Simulation summary

Task: estimate the DFT-r2SCAN result for a (111)-oriented Fe3Si surface (Pm-3n).
Answer: workfunction 4.3 eV

Q: What does DFT-r2SCAN give for a (061)-oriented YCoSi2 surface (Cmcm) (spin polarization neglected)?
A: The workfunction is 4.0 eV.

Q: What does DFT-r2SCAN give for a (01-14)-oriented Na2Ti3N4 surface (P-3m1)?
A: The workfunction is 2.6 eV.

Q: What does DFT-r2SCAN give for a (100)-oriented Fe4Pt2CuGa surface (I4/mmm)?
A: The workfunction is 4.3 eV.

Q: What does DFT-r2SCAN give for the (0001) surface of Ni18AlO38 (P-3) (no spin)?
A: The workfunction is 8.6 eV.

Task: estimate the DFT-PBEsol result for a (0001)-oriented TiTa2V2C4As surface (P63/mmc).
Answer: workfunction 5.2 eV

Q: What does DFT-r2SCAN give for the (017) surface of Pr3Ni4As4 (Immm) (no spin)?
A: The workfunction is 3.8 eV.

Q: What does DFT-r2SCAN give for a (10-12)-oriented TaFe2 surface (P63/mmc)?
A: The workfunction is 4.1 eV.